crystal & symmetry & case & functional & result \\
\hline
La6SiP2S3 & #12 & neutral Si self-interstitial (Si_i), 36-atom cell & r²SCAN+SOC & density of states within about 0.4 eV of the Fermi level 0.366 states/eV per atom \\
GeNb2SiSb2 & P-4m2 & neutral Nb-on-Sb antisite, 24-atom cell & r²SCAN+SOC & density of states within about 0.4 eV of the Fermi level 0.295 states/eV per atom \\
TiMo3Se7Te & #1 & S incorporated on the Se sublattice (SSe) (site 3 of 7), 1 in 14 & HSE06+D3(BJ) & density of states within about 0.4 eV of the Fermi level 0.178 states/eV per atom \\
Pd8Zn2Se & #123 & - & r2SCAN meta-GGA & density of states within about 0.4 eV of the Fermi level 0.629 states/eV per atom \\
Ta5V5Ge6 & #38 & - & HSE12s & density of states within about 0.4 eV of the Fermi level 0.411 states/eV per atom \\
Sr2Zn3InAl4 & #115 & neutral missing Al atom (VAl) (site 1 of 3), 30-atom cell & WC & density of states within about 0.4 eV of the Fermi level 0.382 states/eV per atom \\
Mg6Ir & #63 & Mn incorporated on the Mg sublattice (MnMg) (next to 1 Ir and 8 Mg), 1 in 36 & r²SCAN+rVV10 & density of states within about 0.4 eV of the Fermi level 0.427 states/eV per atom; spin polarisation near the Fermi level -1.12 %; net spin moment of the cell 4.038 μB; largest spin moment on one atom 4.187 μB \\
δ-WN & P-6m2 & La substituting for W, 5.56% La & HSE06 hybrid DFT & density of states within about 0.4 eV of the Fermi level 0.160 states/eV per atom \\
ScZr9In2 & #123 & - & DFT (PBEsol) & density of states within about 0.4 eV of the Fermi level 1.108 states/eV per atom \\
CoAl2 & P4/mmm & Si substituting for Al, 1 in 16 & HSE06 hybrid DFT & density of states within about 0.4 eV of the Fermi level 0.322 states/eV per atom \\
MgScGa & #157 & neutral missing Sc atom (VSc), 27-atom cell & MGGAC & density of states within about 0.4 eV of the Fermi level 0.406 states/eV per atom \\
CsCl-type ScAu & - & - & DFT (PBEsol) & density of states within about 0.4 eV of the Fermi level 0.830 states/eV per atom \\
Ti8MoSi3C3 & #8 & middle pair & optPBE-vdW & density of states within about 0.4 eV of the Fermi level 0.566 states/eV per atom \\
A15 Nb3Ge & - & - & LAK & density of states within about 0.4 eV of the Fermi level 1.027 states/eV per atom \\
YbBi2O4I & #123 & - & DFT (PBEsol) & density of states within about 0.4 eV of the Fermi level 0.472 states/eV per atom \\
PtPb2 & #140 & - & r²SCAN+rVV10 & density of states within about 0.4 eV of the Fermi level 0.462 states/eV per atom \\
Ti6PtGe2 & #189 & neutral Pt-on-Ti antisite defect (PtTi) (13-fold site), 27-atom cell & BEEF-vdW & density of states within about 0.4 eV of the Fermi level 1.018 states/eV per atom \\
MgRhSi2 & #63 & neutral Rh-on-Si antisite defect (RhSi), 32-atom cell & optB88-vdW & density of states within about 0.4 eV of the Fermi level 0.327 states/eV per atom \\
NbRhPtPd & I-4m2 & neutral Rh-on-Nb antisite, 32-atom cell & r2SCAN meta-GGA & density of states within about 0.4 eV of the Fermi level 0.732 states/eV per atom \\
SrPd4Al8 & #12 & Pt incorporated on the Pd sublattice (PtPd), 1 in 8 & OFR2 & density of states within about 0.4 eV of the Fermi level 0.287 states/eV per atom \\
La6YAl & #123 & neutral missing La atom (VLa) (next to 8 La and 4 Y), 32-atom cell & DFT (PBEsol) & density of states within about 0.4 eV of the Fermi level 1.344 states/eV per atom \\
Hf3C2N & P-3m1 & neutral N vacancy, 54-atom cell & HSE06 hybrid DFT & density of states within about 0.4 eV of the Fermi level 0.131 states/eV per atom \\
Pt2Zn3Sn2 & #194 & - & HSE06 hybrid DFT & density of states within about 0.4 eV of the Fermi level 0.231 states/eV per atom \\
Hf4Zr2C3N3 & #25 & neutral missing Hf atom (VHf) (site 3 of 4), 24-atom cell & HSE03 & density of states within about 0.4 eV of the Fermi level 0.141 states/eV per atom \\